Computed values

[r²SCAN+rVV10] Ru(0001), with a full layer of H in fcc hollows, C atom (bonded to 3 H and Al; one of 2 alike) of intact adsorbed AlHMe2, coverage 0.99 per nm² (remark: a bond of the surface opens): shortest C-H bond distance = 1.09 Å, largest bond length d(C–H) = 1.10 Å, d(C–Al) = 1.97 Å, perpendicular height above the outermost heavy atom of the adsorbate-free substrate = 3.7 Å